Calculated properties

When a surface Co atom (bonded to 9 Co, and to Cl and Mo of the adsorbate; 0.2 Å above the adsorbate-free surface's top heavy atom) beside the adsorbed product of the step MoO2Cl2 → MoOCl2* + O* on bare Co(0001) (coverage 1.19 per nm²) is calculated with PBEsol ΔSCF on r2SCAN+rVV10 geometries (remark: its lab check passed, but had no case like this; its calibration, in a metal, may not carry over; the product may have lower forms; about the mean of a spin-split line), the Co 2p3/2 binding energy (referenced to the Fermi level, calibrated to one measured line) is 778.21 eV.